{"compound": "CH2CCCHCHC* on Ir(211)", "method": "r²SCAN+rVV10//rev-vdW-DF2", "remark": "the same calculation in rev-vdW-DF2 missed its lab check", "formation energy relative to CH4(g) and H2(g) [eV]": 5.74}
{"compound": "amorphous indium zinc oxide with an atomic In:Zn ratio of 1:3", "system": "O atom (bonded to 1 In and 3 Zn; 3.15 Å from the defect) at interstitial H (charge +1; as a hydroxyl; nearest metals Zn at 2.4 Å, Zn at 2.5 Å, Zn at 2.5 Å, Zn at 2.5 Å and In at 2.6 Å)", "method": "LAK on r²SCAN geometries", "remark": "such values missed their lab check; a learned potential made the glass", "nuclear quadrupole coupling constant C_Q of ¹⁷O [MHz]": -1.44}
{"compound": "the reaction N2O* → N2* + O* on Rh(111)", "method": "harmonic transition-state theory on RPBE//rev-vdW-DF2", "log10 of the reverse rate constant in s⁻¹ at 300 °C, per site at unit coverages": -10.8, "log10 of the fraction of gas-phase collisions with the surface that lead to reaction at 300 °C": -6.0}
{"compound": "Zr(NEtMe)4 adsorbed on Ru(0001), with a quarter layer of O in hcp hollows (2×2)", "system": "coverage 0.57 per nm², intact", "method": "r²SCAN+rVV10", "remark": "not checked against measurements", "adsorption energy E_ads (negative = exothermic) [eV]": -3.01}
{"compound": "rock-salt TiN", "space_group": "Fm-3m", "system": "Fe on Ti's site", "method": "r²SCAN", "remark": "not checked against measurements", "isotropic elastic dipole (positive for lattice expansion) [eV]": -0.3}
{"compound": "tantalum trialuminide (Al3Ta)", "space_group": "I4/mmm", "system": "(103) surface plane, outer planes as cut: Al/Ta/Al/Al at depths of 0.0/0.6/1.1/1.7 Å, axes: 3.8 × 3.8 × 8.6 Å", "method": "r²SCAN+rVV10//rev-vdW-DF2", "remark": "not checked against measurements", "work function [eV]": 4.50, "experimental value": "Al3Ta (phase not stated): work function = 3 eV (1500 K, approximate)"}
{"compound": "gas-phase dissociative ionization e⁻ + Rh(allyl)(CO) → Rh(allyl)⁺ + CO + 2 e⁻", "method": "CCSD(T)//ωB97X-D3(BJ)", "remark": "not checked against measurements", "thermochemical threshold E_th(0 K) [eV]": 8.97}
{"compound": "O2CH⁻ + Pd(O2CH) fragmentation channel of gas-phase Pd(O2CH)2⁻", "method": "ωB97M-V//ωB97X-D3(BJ)", "remark": "not checked against measurements", "energy change on dissociation at 0 K [eV]": 2.37}
{"compound": "gas-phase electron-impact dissociative ionization e + Ge(SH)4 → Ge(SH)3⁺ + SH + 2e", "method": "CCSD(T)//ωB97X-D3(BJ)", "remark": "not checked against measurements", "thermochemical threshold E_th(0 K) [eV]": 10.10}
{"compound": "the reaction HCl* → Cl* + H* on Al/Co-terminated CoAl(110)", "method": "RPBE//rev-vdW-DF2", "remark": "the saddle is mainly another motion than the bond's breaking", "forward activation barrier from the adsorbed reactant [eV]": 0.22, "apparent activation barrier, referenced to the gas-phase reactant [eV]": 0.21}
{"compound": "the aqueous cleavage of the Si-Br bond of SiH2(SiH3)-Br (a cluster model of silicon after a halogen's etch) by water (helped by HF)", "system": "3 further explicit waters, etchant at 1 mol/L, associative path", "method": "ωB97M-V/C-PCM//B3LYP-D4", "remark": "this method missed its lab check; no saddle was found, so a constrained structure stands in for it", "Gibbs free energy of the first transition state (Si-O bond formation) relative to the separated reactants at 25 °C [kJ mol⁻¹]": 35.9}
{"compound": "wurtzite GaN with Er on 33.3% of the cation sites", "system": "stress-free, one quasi-random Ga32Er16N48 cell", "method": "GGA-PBEsol", "remark": "not checked against measurements", "longitudinal acoustic velocity along c (open circuit) [km s⁻¹]": 5.61}